Calculations on Si_{Hf}-N_{O} in hafnon (HfSiO4) (charge -2, spin 1/2, about C1 symmetry, nucleus: Hf with 7 O at 2.12 to 2.29 Å and 1 N at 2.15 Å, 3.05 Å from the atom with the most spin) with DFT-HSE06 (remark: the isotropic part lacks core polarization) yield a hafnium-177 hyperfine interaction tensor eigenvalue closest to zero of 7.44 MHz, a ¹⁷⁷Hf A-tensor eigenvalue of intermediate magnitude of 7.99 MHz and a largest-magnitude principal value of the ¹⁷⁷Hf hyperfine tensor of 8.35 MHz.
With DFT-HSE06, we obtain for H_{i}-Y_{Hf} in o-HfO2 in Pca21, no. 29 (charge -1, spin 1/2, about C1 symmetry, nucleus: Hf with 7 O at 2.01 to 2.27 Å and 1 H at 2.18 Å, 2.18 Å from the atom with the most spin) (remark: this charge is never the stable one; the electron may be partly the host's own; the isotropic part lacks core polarization) a hafnium-177 hyperfine interaction tensor eigenvalue closest to zero of 13.6 MHz, a ¹⁷⁷Hf A-tensor eigenvalue of intermediate magnitude of 14.2 MHz and a largest-magnitude principal value of the ¹⁷⁷Hf hyperfine tensor of 37.8 MHz.